Crystal & Space group & System & Theory & Remark & Result \\
\hline
gas-phase reaction CoBr → Co + Br & - & - & ωB97M(2)//PBE0-D3(BJ) & - & bond dissociation enthalpy at 298 K 313.5 kJ/mol \\
InGaZnO4 & P2/m & Si on Ga's site next to a vacancy of O, with its cations ordered, on the O site with 1 Ga + 3 In neighbours at a mean 2.15 Å, net spin 1 μB at charge +2 and 0 μB at charge +1, in a metastable form at charge +1 & r2SCAN meta-GGA & one charge is never the lowest (negative U); the pair isn't bound at some charges; such values missed their lab check & relaxation energy (charge +2, from the geometry of charge +1) 0.77 eV; Huang Rhys factor (charge +2, from the geometry of charge +1) 37; effective phonon energy (charge +2, along the +2/+1 configuration coordinate) 15 meV; effective phonon energy (charge +1, along the +2/+1 configuration coordinate) 17 meV; emission width at 0 K (hole capture at charge +1) 0.42 eV \\